Simulation summary

Compound	Symmetry	System	Theory	Remark	Isotropic component of the aluminum-27 hyperfine interaction [MHz]	Axial part b of the aluminum-27 hyperfine interaction (A∥ = A_iso + 2b) [MHz]
wurtzite AlN	P63mc	Ge on Al's site next to a vacancy of N, charge -1, spin 1/2, about Cs symmetry, nucleus: Al with 4 N at 1.86 to 1.90 Å, 5.27 Å from the atom with the most spin, mean of 2 alike	r2SCAN on HSE06 geometries	this charge is never the stable one; rough, as it's sensitive to the k-mesh; the isotropic part lacks core polarization	17.2	1.62
alpha-Al2O3	R-3c	Ge on Al's site next to Si on Al's site, charge -1, spin 1/2, about C3 symmetry, nucleus: Al with 6 O at 1.81 to 1.99 Å, 4.09 Å from the atom with the most spin, mean of 3 alike	PBEsol on HSE06 geometries	this charge is never the stable one; the isotropic part lacks core polarization	2.18	0.32
diamond-cubic Ge	Fd-3m, No. 227	Al_Ge–N_Ge, at the measured lattice, charge -1, spin 1/2, about Cs symmetry, nucleus: Al with 1 N at 1.90 Å and 3 Ge at 2.49 to 2.54 Å, part of the defect, 3.61 Å from the atom with the most spin	hybrid DFT (HSE06)	this charge is never the stable one; the isotropic part lacks core polarization	-6.54	0.72
rock-salt MgO	-	Al_Mg–N_O, charge +1, spin 1/2, about C2v symmetry, nucleus: Al with 5 O at 1.95 to 1.99 Å and 1 N at 1.98 Å, part of the defect, 1.98 Å from the atom with the most spin	DD-PBE0 on HSE06 geometries	the isotropic part lacks core polarization	-26.8	0.62